crystal  symmetry  system  method  result
Hf1 Mg1 N2  Pnma, #62  for T = 300 K  DFT-r2SCAN  median heat-carrier speed in the least thermally conductive direction 2.5 km/s; median phonon lifetime (heat-carrying modes, minimum-κ direction) 76 ps
Ca1 Sn2 Te3  Immm, #71  for T = 300 K  r2SCAN+rVV10  median phonon group velocity (heat-carrying modes, κ_max direction) 1.4 km/s; median phonon lifetime (heat-carrying modes, κ_max direction) 2.3 ps
Mo1 Se8 W3  P6̄m2, #187  for T = 600 K  r2SCAN+rVV10  median phonon group velocity (heat-carrying modes, κ_max direction) 2.2 km/s; median phonon lifetime (heat-carrying modes, κ_max direction) 22 ps
As1 S3 Sc1  Pnma, #62  for T = 300 K  r2SCAN+rVV10  median heat-carrier speed in the least thermally conductive direction 1.7 km/s; median phonon lifetime (heat-carrying modes, minimum-κ direction) 40 ps